DFT results

According to PBEsol, a CuInP2S6-type monolayer of CuBiP2Se6 in its polar form (the polar form is taken with its dipole pointing up, in an applied vertical field D/ε0, positive upward, atoms held fixed, steps are vacuum above minus below, without the applied field's own drop) (remark: not checked against measurements) has a potential step ΔV under a vertical field of 2 V/nm of 1453.5 mV.